{"compound": "CaSO3", "space_group": "Pnma", "method": "DFT (PBE)", "hole effective mass (harmonic mean over directions) [m_0]": 2.598}
{"compound": "KO3Br(11-20) surface", "space_group": "R3m", "system": "15.1 Å thick layer", "method": "hybrid DFT (HSE06)", "calculated bandgap [eV]": 5.64}
{"compound": "VTaC2(10-10) surface", "space_group": "R-3m", "system": "3.6 Å thick layer", "method": "PET-OMat-S (machine-learned potential)", "specific surface energy [J m-2]": 2.56}
{"compound": "zinc-blende Si0.5Ge0.5", "system": "Ge_Si^×, supercell size: 32 atoms, chemical potential limit: Si-rich", "method": "DFT (PBE)", "remark": "doubtful: it includes the strain energy of another functional's geometry", "formation energy [eV]": -0.04}
{"compound": "ZrTi3O8", "space_group": "Cmmm", "system": "(010) surface, 10.0 Å film", "method": "DFT (PBE)", "ionisation energy [eV]": 7.08}
{"compound": "V2MoWO8", "space_group": "P1", "method": "DFT (r2SCAN)", "density of states within about 0.4 eV of the Fermi energy [states/eV per atom]": 0.233, "spin polarization ratio near the Fermi energy [%]": 77.19, "max. atomic spin moment ms [Bohr magnetons]": 1.800}
{"compound": "GeSi3C3Sn(11-20) surface", "space_group": "P3m1", "system": "5.1 Å thick layer", "method": "PET-OMat-S (machine-learned potential)", "specific surface energy [J m-2]": 1.08}
{"compound": "antifluorite Mg2Sn", "space_group": "Fm-3m", "system": "(110) surface, 11.9 Å film", "method": "DFT (PBEsol)", "remark": "doubtful", "density of states within about 0.2 eV of the Fermi energy [states/eV per atom]": 0.059}